First-principles data

isolated neutral Na–Sn atom pair, lowest electronic state found, head-on collision, by centre-of-mass energy | scalar-relativistic r²SCAN (remark: not checked against measurements) | distance of closest approach (at 1000 eV) 0.511 Å | distance of closest approach (at 3000 eV) 0.3408 Å
In-Ga-Zn oxide (amorphous, 1:3:2 metal atomic ratio), Ga atom (with a share of the trapped electrons; neighbours O at 1.90, 1.91 and 1.96 Å; nearest metal Zn at 2.43 Å; 1.75 Å from the defect) at an O vacancy holding one H (charge -1; as H on metal; the missing O was bonded to 2 Ga and 1 Zn; nearest metals Zn at 1.2 Å, Ga at 1.8 Å, Ga at 2.2 Å, Zn at 3.1 Å and Zn at 3.6 Å) | DFT (r2SCAN) (remark: a learned potential made the glass; metals trap two of the electrons, and in HSE06 such forms are almost never as stable as charge +1; includes a lasting rearrangement of the glass) | gain of s electrons in the atom's sphere (relative to the same atom without the defect) 0.13
gaseous SiMe(OEt), name: ethoxo(methyl)silicon | ωB97M-V without VV10//ωB97X-D3(BJ) | dipole moment 0.82 D
gaseous BrCN, name: cyanogen bromide | PBE0-D3(BJ)//ωB97X-D3(BJ) | vertical ionization energy 11.67 eV | adiabatic ionization energy 11.55 eV
amorphous In-Zn-O with In:Zn = 1:1, In atom (neighbours O at 2.04, 2.13, 2.16, 2.25 and 2.33 Å; nearest metal Zn at 3.01 Å; 5.35 Å from the defect) at an O vacancy (charge +1; the missing O was bonded to 2 In and 1 Zn; nearest metals In at 2.0 Å, Zn at 2.1 Å, In at 2.3 Å, In at 3.1 Å and Zn at 3.8 Å) | DFT (r2SCAN) (remark: not checked against measurements; a learned potential made the glass; it may ionize in a larger cell; this method's Ga and In couplings were 30 to 70% too small in two measured radicals; the isotropic part lacks core polarization; this form is never the stable one in HSE06) | isotropic ¹¹⁵In hyperfine coupling 64.2 MHz | principal ¹¹⁵In hyperfine value (smallest in size) 62.9 MHz | principal ¹¹⁵In hyperfine value (middle in size) 63.4 MHz | principal ¹¹⁵In hyperfine value (largest in size) 66.4 MHz
InGaZnO4 in a low-density amorphous state at 5.53 g/cm³, Ga atom (neighbours O at 1.82, 1.83 and 1.85 Å; H at 1.63 Å; nearest metal Zn at 3.10 Å; 1.63 Å from the defect) at an O vacancy holding one H (charge +1; as H on metal; the missing O was bonded to 1 Ga and 2 Zn; nearest metals Zn at 2.1 Å, Ga at 2.2 Å, Zn at 2.5 Å, Zn at 3.3 Å and Ga at 3.8 Å) | r²SCAN ΔSCF (remark: not checked against measurements; a learned potential made the glass; includes a lasting rearrangement of the glass; without the cell's charged background, about 0.2 eV higher per unit of positive charge) | core-level Ga 2p binding-energy shift (relative to its element's mean in the defect-free film) -0.35 eV
the gas-phase dissociative ionization e⁻ + IrCp(CO)(PF3) → IrCp(CO)⁺ + PF3 + 2 e⁻ | PBE0-D3(BJ)//ωB97X-D3(BJ) (remark: not checked against measurements) | thermochemical threshold energy at 0 K 9.97 eV
O⁻ production by DEA to gas-phase IrOCl2 with IrCl2 as the neutral fragment | CCSD(T)//ωB97X-D3(BJ) (remark: not checked against measurements; some of this molecule's thresholds have a large triples correction) | thermochemical threshold energy at 0 K 2.91 eV
[CuF2]- (solvent: water), linear, singlet | ωB97M-V/SMD//B3LYP-D4 with no outer waters | HOMO energy -8.661 eV | LUMO energy (may be a diffuse state) 0.856 eV | continuum solvation energy -256.9 kJ/mol | dipole moment (about the center of mass) 0.01 D
bixbyite scandia, N at the O position (N_O), in its lowest form at each charge | DFT (r2SCAN) (remark: the supercell may bias an open shell's anisotropy; not checked against measurements) | lowest principal value of the elastic dipole (positive if it expands the crystal) (charge 0) 1.0 eV | middle principal value of the elastic dipole (positive if it expands the crystal) (charge 0) 2.3 eV | highest principal value of the elastic dipole (positive if it expands the crystal) (charge 0) 4.5 eV
gas-phase reaction Ta(NtBu)Et3 → Ta(NtBu)HEt2 + C2H4 | ωB97M(2)//PBE0-D3(BJ) (remark: not checked against measurements; the saddle lies below the separated products) | activation enthalpy at 298 K (one step) 113.1 kJ/mol
CH3-terminated amorphous SiO2 (4.1 Si-CH3 nm⁻²), surface Si atom (bonded to 4 O; 2.1 Å below the surface's top heavy atom; one of 2 alike) | r²SCAN on r²SCAN+rVV10 geometries (remark: one small patch, and a learned potential made the glass) | Bader charge of Si (ground state) 3.22 e | Bader charge of Si (with the core hole, counting its charge) 3.48 e | range of the initial-state Si 2p3/2 shifts over the like atoms (highest less lowest) 0.08 eV
In-Ga-Zn oxide (amorphous, 5:1:6 metal atomic ratio), 12 O atoms (those within 4 Å of the defect) at an O vacancy (charge 0; the missing O was bonded to 2 In and 2 Zn; nearest metals In at 1.4 Å, Zn at 2.2 Å, Zn at 2.6 Å, Zn at 2.6 Å and In at 2.7 Å) | DFT (r2SCAN) (remark: not checked against measurements; a learned potential made the glass) | mean initial-state O 1s binding-energy shift (relative to the same atoms without the defect) 0.09 eV
IrF2* dissociation to IrF* + F* at the (211) surface of iridium | harmonic transition-state theory on RPBE//rev-vdW-DF2 (remark: no saddle was found on the path) | log10 of the forward rate constant in s⁻¹ (200 °C) 13.0 | log10 of the forward rate constant in s⁻¹ (300 °C) 13.1 | log10 of the forward rate constant in s⁻¹ (400 °C) 13.1 | log10 of the backward rate constant in s⁻¹ (300 °C, per site at unit coverages) 5.0
an O vacancy with added N near the interface of amorphous SiO2 on amorphous InGaZnO4, 6.4 Å into the amorphous InGaZnO4 from interface 1 | HISS (remark: one site in one model; a metastable level in HSE06; the same calculation in HSE06 missed its lab check) | transition level above valence band of amorphous InGaZnO4 (0/-1) 2.45 eV
TiO2 (bulk) [P42/mnm], etch reaction TiO2(s) + 4 CH3COOH(g) → Ti(CH3COO)4(g) + 2 H2O(g) | r²SCAN+rVV10 | overall reaction energy per atom removed 0.33 eV